First-principles data

GLLB-SC gives BaPbS2 [Pm] a calculated bandgap energy of 2.42 eV. LDA gives tetragonal MgCdZn2 [No. 119] a calculated bandgap energy of 0.00 eV.